Computed values

Task: estimate the ωB97X-D3(BJ) result for the transition state of the gas-phase ligand exchange Co(acac)2 + SiCl4 → Co(acac)Cl + SiCl3OC(CH3)(CHC(CH3)(O)) (quartet path, step 1 of 2; acac: acetylacetonate).
Answer: cobalt–oxygen distance for the bond that the reaction cleaves 1.96 angstrom, Mayer bond order of the Co–O bond broken in the reaction 0.76, silicon–chlorine distance for the bond that the reaction cleaves 2.07 angstrom, Mayer bond order of the Si–Cl bond broken in the reaction 1.07, separation of the cobalt and chlorine atoms between which the reaction forms a bond 2.54 angstrom and bond order (Mayer) of the Co–Cl bond formed on going from reactants to products 0.29

Q: What does ωB97X-D3(BJ) give for the gas-phase silylation Co(acac)2 + SiH2Cl2 → Co(SiHCl2)(acac) + Hacac (Hacac: acetylacetone (enol), acac: acetylacetonate)?
A: The length of the reacting Co–O bond in the first reactant is 1.95 angstrom, the MBO(Co–O) for the reacting bond in the first reactant is 0.97, the Hirshfeld charge q_Co in reactant 1 is 0.43 e, the H–Si interatomic distance for the bond undergoing reaction in the second reactant is 1.47 angstrom and the MBO of the reacting H–Si bond in reactant 2 is 0.94.

Task: estimate the ωB97X-D3(BJ) result for the product complex of the gas-phase ligand exchange Co(acac)2 + SiH(CH3)3 → CoH(acac) + Si(CH3)3(OC(CH3)(CHC(CH3)(O))) (quartet; acac: acetylacetonate).
Answer: cobalt–oxygen distance for the bond that the reaction cleaves 2.08 angstrom, Mayer bond order of the Co–O bond broken in the reaction 0.28, silicon–hydrogen distance for the bond that the reaction cleaves 4.55 angstrom, Mayer bond order of the Si–H bond broken in the reaction 0.00, separation of the cobalt and hydrogen atoms between which the reaction forms a bond 1.60 angstrom and bond order (Mayer) of the Co–H bond formed on going from reactants to products 0.96

Task: estimate the ωB97X-D3(BJ) result for the gas-phase reaction CoCp2 + C6H5OH → Co(OC6H5)Cp + CpH (second reactant: a molecular model of a phenolic hydroxyl; surface modeled: an oxidised carbon mask, or a resist) (remark: a ground state's spin is unsure).
Answer: length of the new cobalt–oxygen bond in the first reaction product 1.79 angstrom, Mayer bond order of the new Co-O bond in the first product 0.86 and Hirshfeld charge q(Co) in the first product 0.40 e